DFT results

Compound; Symmetry; Functional; Result
cristobalite-type BAsO4; -; GW (G₀W₀@r2SCAN); "theoretical least direct gap 8.75 eV; quasiparticle weight at valence top 0.80; quasiparticle weight at conduction bottom 0.84; theoretical band gap with spin-orbit coupling 8.30 eV; theoretical least direct gap with spin-orbit coupling 8.75 eV"
RbHg3Cl7; C2/m; r2SCAN+rVV10 shifted to the HSE06 gap; "refractive index at long wavelengths 1.92; electronic permittivity 3.68; refractive index at 589 nm 1.97; birefringence at long wavelengths 0.294; birefringence at 589 nm 0.327; Abbe number 23"
tetragonal LaScIn; No. 129; r2SCAN meta-GGA; "unscreened plasma energy of free electrons 1.77 eV; least unscreened plasma energy over polarisations 1.72 eV; lowest plasmon 11.89 eV; plasmonic quality −ε1/ε2 at 633 nm 0.12; sunlight absorbed by an opaque piece 47 %; daylight through a 10 nm film 31 %"
triclinic Rb2LiPS4; No. 2; r2SCAN+rVV10; "mean Bader charge (Rb) 0.83 e; mean Bader charge (Li) 0.88 e; mean Bader charge (P) 1.56 e; mean Bader charge (S) -1.02 e"
trigonal NaLaCdCl6; No. 163; r2SCAN+rVV10; "energy above hull 74 meV/atom; cohesive energy 3.77 eV/atom; density 3.27 g/cm³"
orthorhombic ScPd5Pt6; No. 71; r2SCAN meta-GGA; mean interband ε2 from 800 to 2500 nm 65
orthorhombic MoCrB; No. 62; r2SCAN meta-GGA; "quadrupole coupling size (Cr) 7.52 MHz; highest NQR line (Cr) 3.81 MHz; field gradient Vzz (B) 0.23 ×10²¹ V/m²; field gradient's asymmetry (B) 0.78; quadrupole coupling size (B) 0.229 MHz; highest NQR line (B) 0.125 MHz"
orthorhombic SmCoC2; No. 38; r2SCAN meta-GGA; mean interband ε2 from 800 to 2500 nm 17